Simulation summary

HSE06 gives orthorhombic mercuric oxide (HgO) (Pnma, orthorhombic) a net magnetic moment of 0.00 μB/atom.